Simulation summary

Formula  Space group  Theory  Result
NaMg₂(SO₃)₂(OH)·H₂O  P-1, #2  r2SCAN+rVV10  rms displacement at 298 K (Na, a) 0.188 Å; rms displacement at 298 K (Na, b) 0.157 Å; rms displacement at 298 K (Na, c) 0.109 Å; rms displacement at 298 K (Mg, a) 0.080 Å; rms displacement at 298 K (Mg, b) 0.099 Å; rms displacement at 298 K (Mg, c) 0.088 Å
calciborite (calcium metaborate)  -  r²SCAN  rms displacement at 298 K (Ca, a) 0.070 Å; rms displacement at 298 K (Ca, b) 0.082 Å; rms displacement at 298 K (Ca, c) 0.073 Å; rms displacement at 298 K (B, a) 0.072 Å; rms displacement at 298 K (B, b) 0.082 Å; rms displacement at 298 K (B, c) 0.063 Å
Sr2Co(SeO3)3  P-1  r2SCAN+U  rms displacement at 298 K (Se, a) 0.098 Å; rms displacement at 298 K (Se, b) 0.090 Å; rms displacement at 298 K (Se, c) 0.093 Å; rms displacement at 298 K (O, a) 0.122 Å; rms displacement at 298 K (O, b) 0.123 Å; rms displacement at 298 K (O, c) 0.121 Å
Mg₇Si₂O₁₄H₆  P6₃, #173  r²SCAN  rms displacement at 298 K (O, c) 0.074 Å; rms displacement at 298 K (O, perpendicular to c) 0.078 Å
SrAl4  I4/mmm  r²SCAN  rms displacement at 298 K (Sr, c) 0.110 Å; rms displacement at 298 K (Sr, perpendicular to c) 0.096 Å; rms displacement at 298 K (Al, c) 0.092 Å; rms displacement at 298 K (Al, perpendicular to c) 0.109 Å
C₄H₁₂Cl₂FeO₄  P2₁/c, #14  r2SCAN+rVV10  rms displacement at 298 K (Cl, a) 0.156 Å; rms displacement at 298 K (Cl, b) 0.117 Å; rms displacement at 298 K (Cl, c) 0.146 Å
germanium(IV) oxide  I-42d, #122  r²SCAN  rms displacement at 298 K (Ge, c) 0.099 Å; rms displacement at 298 K (Ge, perpendicular to c) 0.095 Å; rms displacement at 298 K (O, c) 0.136 Å; rms displacement at 298 K (O, perpendicular to c) 0.116 Å
HgAgF₄  I4/mcm, #140  r²SCAN  rms displacement at 298 K (Ag, c) 0.086 Å; rms displacement at 298 K (Ag, perpendicular to c) 0.104 Å; rms displacement at 298 K (Hg, c) 0.096 Å; rms displacement at 298 K (Hg, perpendicular to c) 0.090 Å; rms displacement at 298 K (F, c) 0.130 Å; rms displacement at 298 K (F, perpendicular to c) 0.124 Å
SmSeO₃Cl  Pnma, #62  r²SCAN  rms displacement at 298 K (Sm, a) 0.110 Å; rms displacement at 298 K (Sm, b) 0.085 Å; rms displacement at 298 K (Sm, c) 0.090 Å; rms displacement at 298 K (Se, a) 0.106 Å; rms displacement at 298 K (Se, b) 0.103 Å; rms displacement at 298 K (Se, c) 0.107 Å
C₃H₆LiO₇P  P-1, #2  r2SCAN+rVV10  rms displacement at 298 K (C, a) 0.145 Å; rms displacement at 298 K (C, b) 0.139 Å; rms displacement at 298 K (C, c) 0.144 Å; rms displacement at 298 K (P, a) 0.112 Å; rms displacement at 298 K (P, b) 0.101 Å; rms displacement at 298 K (P, c) 0.131 Å
InCu₂Y₂  P4/mbm, #127  r²SCAN  rms displacement at 298 K (Y, c) 0.089 Å; rms displacement at 298 K (Y, perpendicular to c) 0.095 Å; rms displacement at 298 K (Cu, c) 0.109 Å; rms displacement at 298 K (Cu, perpendicular to c) 0.100 Å; rms displacement at 298 K (In, c) 0.121 Å; rms displacement at 298 K (In, perpendicular to c) 0.094 Å
Ru₂CaO₆  P-31m, #162  r²SCAN  rms displacement at 298 K (Ca, c) 0.079 Å; rms displacement at 298 K (Ca, perpendicular to c) 0.091 Å; rms displacement at 298 K (Ru, c) 0.077 Å; rms displacement at 298 K (Ru, perpendicular to c) 0.063 Å; rms displacement at 298 K (O, c) 0.093 Å; rms displacement at 298 K (O, perpendicular to c) 0.083 Å